Calculated properties

MACE-MPA-0 (machine-learned potential) gives Ta$_2$W$_2$Nb [I4mm, #107] a shear modulus (Hill average) of 75.70 GPa, a Young's modulus (Hill average) of 206.8 GPa, an elastic constant C11 of 418.3 GPa, an elastic constant C12 of 177.6 GPa, an elastic constant C13 of 176.6 GPa and an elastic constant C33 of 416.6 GPa.
MACE-MPA-0 (machine-learned potential) gives LaTi$_2$PdIr [I4mm, #107] a volume of 20.8 Å³/atom.
DFT-r2SCAN gives ordered SrAl$_{0.5}$In$_{1.5}$ [Cm, #8] a volume of 28.6 Å³/atom.
DFT-r2SCAN gives Zr6PtBiSb [P-6] a volume of 22.4 Å³/atom.
DFT-PBEsol predicts that tetragonal scheelite LuNbO$_4$ has a hole mass (harmonic mean over directions) of 1.919 m_e and a highest zone-centre vibration of the computed cell of 783.0 cm⁻¹.
DFT-HSE06 gives HfZrCoNi [Amm2, #38] a calculated band gap of 0.00 eV.
MS2 predicts that B2 MnRh has a net magnetic moment of 2.05 μB/atom.
MACE-MPA-0 (machine-learned potential) gives Ge$_6$STe$_5$ [C2/m, #12] a volume of 25.9 Å³/atom.
DFT-r2SCAN predicts that OsSi$_2$ [P4/mmm, #123] (remark: without LO-TO splitting) has a highest zone-center phonon frequency of 583 cm-1.
MACE-MPA-0 (machine-learned potential) gives VFe2 [I4/mmm] a shear modulus (Hill average) of 75.58 GPa, a Young's modulus (Hill average) of 197.5 GPa, an elastic constant C11 of 229.0 GPa, an elastic constant C12 of 138.5 GPa, an elastic constant C13 of 133.1 GPa and an elastic constant C33 of 269.7 GPa.
rVV10 gives PdTeO$_3$ [P2$_1$/m, #11] a volume of 15.7 Å³/atom.
DFT-PBEsol predicts that BeMgGe$_2$As$_4$ [I$\bar{4}$2m, #121] has a lowest optical phonon at the zone centre (negative if imaginary) of 74.68 cm⁻¹.